{"compound": "bixbyite indium sesquioxide", "space_group": "No. 206", "system": "Mg in an interstitial position", "method": "DFT (r2SCAN)", "binding energy (BE) of one additional Mg atom [eV]": -0.35, "insertion voltage for a single Mg atom [V]": -0.18, "ΔV on adding one Mg atom [Å³]": 15.9, "ΔM_tot of the cell on adding one Mg atom [Bohr magnetons]": 0.00}